Y₂HfIn₃ in P4/mmm, #123 by PET-OMAD-S (machine-learned potential) → bulk modulus K 68 GPa
CaMgC₃ in Pmn2₁, #31 by PET-OMat-S (machine-learned potential) → bulk modulus K 67 GPa
MgInZr₈Ag₂ in I4/mmm, #139 by PBEsol (remark: doubtful: it relaxed to a cell whose proportions differ from the given one's by over 8%) → bulk modulus K 89 GPa
Ti₂Ru₃Ga in P4/mmm, #123 by PBEsol → bulk modulus K 233 GPa